OH-decorated Ge dangling bond with three Ge back-bonds near the HfO$_2$/Ge(001) interface, in the germanium layer, 0.6 Å away from interface 2 with HfO$_2$, bottom (001) face by DFT-HSE06 (remark: one site in one model; the passivant also bonds to other atoms; this method missed its lab check) => isotropic part of the 73Ge hyperfine tensor at the atom with the largest spin, charge state -1 -373.0 MHz
a Ge vacancy near the interface of GeO2 on Ge(001), 8.4 Å into the Ge from interface 2, at a site bonded to 4 Ge by DFT-HSE06 (remark: one site in one model; this method missed its lab check) => isotropic part of the 73Ge hyperfine tensor at the atom with the largest spin, charge state -1 -111.5 MHz